Computed values

ordered Ga0.75Al0.25P (No. 215), Ag-for-Al substitution, an ordered alloy | r²SCAN (remark: this charge state isn't settled) | distance from the Ag atom to its nearest neighbour, P (charge 0): 2.42 Å | displacement of the Ag atom from the lattice site (charge 0): 0.09 Å